Calculated properties

- TiMoN2 (P-6m2, No. 187), neutral Mo vacancy (VMo), 36-atom supercell, elemental reference states: vdW-DF-cx (remark: doubtful: it includes the strain energy of another functional's geometry) energy of formation 3.11 eV
- Lu2MnS4 thiospinel, neutral C interstitial (C(i)), 28-atom supercell, elemental reference states: DFT (PBEsol) energy of formation 3.58 eV
- PbSiGe2 (P3m1, No. 156), neutral Ge vacancy (VGe) (next to 4 Ge), 32-atom supercell, elemental reference states: DFT (PBEsol) (remark: doubtful) energy of formation 1.92 eV
- MgCd3Zn2O6 (P3m1, No. 156), neutral Cd-on-Zn antisite defect (CdZn) (site 1 of 2), 36-atom supercell, elemental reference states: DFT-LDA (remark: doubtful: it includes the strain energy of another functional's geometry) energy of formation 0.48 eV
- Ti2MoAl (Fm-3m, No. 225), neutral Al-on-Mo antisite defect (AlMo), 32-atom supercell, elemental reference states: MACE-MPA-0 (machine-learned potential) energy of formation -0.29 eV
- ordered PtS1.5Te0.5 (P3m1, No. 156), neutral S-on-Te antisite defect (STe), 24-atom supercell, elemental reference states: SevenNet-0 (machine-learned potential) (remark: doubtful: it includes the strain energy of another functional's geometry) energy of formation -0.52 eV
- nickeline (NiAs) (P63/mmc), neutral Ni vacancy, 32-atom cell, Ni-rich: DFT (PBEsol) energy of formation 0.82 eV
- BaPbNb2O6 (P4/mmm, No. 123), neutral Nb self-interstitial (Nb(i)), 30-atom supercell, elemental reference states: r2SCAN meta-GGA energy of formation 5.06 eV
- SrCaZr2Al8 (Cm), neutral Al-on-Zr antisite (next to 12 Al, 1 Sr and 3 Zr), 36-atom cell, from the pure elements: DFT (PBEsol) energy of formation 2.00 eV
- Al2PAs (Pmn21), neutral H interstitial, 32-atom cell, from the pure elements: DFT (PBE) (remark: doubtful: it includes the strain energy of another functional's geometry) energy of formation 2.23 eV
- ordered ScGa0.5Al0.5S3 (R3, No. 146), neutral Ga-on-Sc antisite defect (GaSc) (site 1 of 2), 30-atom supercell, elemental reference states: r2SCAN meta-GGA (remark: doubtful: it includes the strain energy of another functional's geometry) energy of formation 3.75 eV
- spinel CuCr2Se4, neutral Cu vacancy (VCu), 28-atom supercell, elemental reference states: DFT-LDA energy of formation 0.59 eV
- ZrGeSb (P4/nmm), neutral Zr vacancy, 24-atom cell, from the pure elements: PET-OMAD-S (machine-learned potential) energy of formation 3.98 eV
- Ba2ZrTiO6 (Fm-3m), neutral Ba vacancy, 40-atom cell, from the pure elements: r2SCAN meta-GGA energy of formation 9.67 eV
- normal spinel CoGa2O4, neutral Li interstitial (Li(i)), 28-atom supercell, elemental reference states: revPBE (remark: doubtful: it includes the strain energy of another functional's geometry) energy of formation 0.42 eV
- ordered InAs0.4Sb0.6 (Cm, No. 8), neutral Sb vacancy (VSb) (site 1 of 3), 30-atom supercell, elemental reference states: BLYP (remark: doubtful: it includes the strain energy of another functional's geometry) energy of formation 1.40 eV
- M'-type YTaO4, neutral O vacancy (VO) (4-fold site), 24-atom supercell, elemental reference states: SevenNet-l3i5 (machine-learned potential) energy of formation 6.32 eV
- LaYAl6 (P-6m2, No. 187), neutral Al vacancy (VAl) (site 1 of 2), 48-atom supercell, elemental reference states: PET-OMAD-S (machine-learned potential) energy of formation 1.08 eV
- WMo3S6Se2 (P-6m2), neutral S-on-Mo antisite (site 2 of 2), 36-atom cell, from the pure elements: PET-OMat-S+D3(BJ) (machine-learned potential) energy of formation 5.43 eV
- CdO (F-43m, No. 216), neutral Cd self-interstitial (Cd(i)), 32-atom host supercell, O-rich regime: r2SCAN+rVV10 (remark: doubtful: it includes the strain energy of another functional's geometry) energy of formation 3.33 eV
- GeSi2N4 (I-42d, No. 122), neutral N vacancy (VN), 28-atom supercell, elemental reference states: DFT (PBE) energy of formation 3.95 eV
- ordered Cd0.75Zn0.25S (P-43m, No. 215), neutral Zn vacancy (VZn), 32-atom supercell, elemental reference states: DFT (PBE) (remark: doubtful: it includes the strain energy of another functional's geometry) energy of formation 4.06 eV
- fluorite-type NiSi2, neutral Ni vacancy (VNi), 24-atom host supercell, Si-rich regime: DFT-LDA energy of formation 1.14 eV
- Ta3WC2 (P3m1, No. 156), neutral C vacancy (VC) (next to 6 Ta), 24-atom supercell, elemental reference states: DFT (PBE) (remark: doubtful: it includes the strain energy of another functional's geometry) energy of formation 3.12 eV